Calculated properties

Calculations on the (210) facet of Zr3Si2 in P4/mbm with r2SCAN yield a work function of 3.73 eV.

With r2SCAN, we obtain for the (111) facet of Er4WN4 in P4/nmm a work function of 2.79 eV.

Calculations on the (111) facet of PaRu2In in Fm-3m with r2SCAN+rVV10 yield a work function of 4.32 eV.

Calculations on the (213) facet of LaNiRu in Imma (treated as non-magnetic) with PBEsol yield a work function of 3.12 eV.

With r2SCAN, we obtain for the (211) surface of Cr2NbO6 in P42/mnm a work function of 5.76 eV.

With r2SCAN, we obtain for the (131) surface of NbGaSi in Cmcm a work function of 4.35 eV.

Calculations on the (010) facet of FeGaB in Cmcm with r2SCAN yield a work function of 4.57 eV.

Calculations on the (100) facet of BaNiP in Cmce (treated as non-magnetic) with r2SCAN yield a work function of 1.76 eV.

With r2SCAN+rVV10, we obtain for the (110) facet of PtTlSb in F-43m a work function of 4.37 eV.

Calculations on the (112) surface of Nb2B in I4/mcm with r2SCAN yield a work function of 3.17 eV.

With r2SCAN, we obtain for the (112) facet of Pd5Pt4Bi in I4/mmm a work function of 4.76 eV.

With r2SCAN, we obtain for the (10-11) facet of MgCu3 in R-3m a work function of 3.77 eV.

Calculations on the (112) facet of RaNi2P4 in Immm (treated as non-magnetic) with r2SCAN yield a work function of 3.60 eV.

Calculations on the (0001) facet of Pd2AlGe2 in P-3m1 with r2SCAN yield a work function of 4.91 eV.

With r2SCAN, we obtain for the (10-11) surface of Ni9Ir2Zn in P-3m1 a work function of 4.67 eV.

With r2SCAN, we obtain for the (30-31) facet of Ru3Be in P6_3/mmc a work function of 4.87 eV.

Calculations on the (310) facet of Mg3Cu2 in P4_132 with r2SCAN yield a work function of 3.75 eV.

Calculations on the (10-17) facet of Zr2WRe3 in R-3m with r2SCAN yield a work function of 3.78 eV.

Calculations on the (0001) surface of Na2Zr2In2N in P-3m1 with r2SCAN+rVV10 yield a work function of 3.45 eV.

Calculations on the (0001) surface of Zr11C10O2 in P-3m1 with r2SCAN yield a work function of 5.14 eV.

With r2SCAN, we obtain for the (100) surface of Ge23RuN32 in P-43m a work function of 5.72 eV.

With r2SCAN, we obtain for the (40-1) facet of Ta2FeOsAl2 in C2/m a work function of 4.39 eV.

With r2SCAN, we obtain for the (111) facet of Y2RuRh in Fm-3m a work function of 3.42 eV.

With r2SCAN+rVV10, we obtain for the (112) facet of LaCo2B2C in I4/mmm a work function of 3.29 eV.

With r2SCAN, we obtain for the (211) facet of potarite (PdHg) in P4/mmm a work function of 4.49 eV.

Calculations on the (001) facet of Li2TaO3 in Immm with r2SCAN yield a work function of 2.30 eV.

Calculations on the (001) surface of Zn2SnO2 in P2/m with r2SCAN+rVV10 yield a work function of 4.21 eV.

Calculations on the (100) facet of WNiPt in C2/c (treated as non-magnetic) with r2SCAN yield a work function of 5.18 eV.

Calculations on the (001) facet of BaSc4Ir4 in P4/nmm with r2SCAN yield a work function of 2.14 eV.

Calculations on the (001) facet of BaPd2Si2 in P4/mmm with r2SCAN yield a work function of 1.74 eV.

Calculations on the (001) surface of IrBi2 in P21/c with r2SCAN yield a work function of 4.32 eV.

Calculations on the (10-17) facet of molybdenum tetraboride (MoB4) in R-3m with r2SCAN+rVV10 yield a work function of 4.97 eV.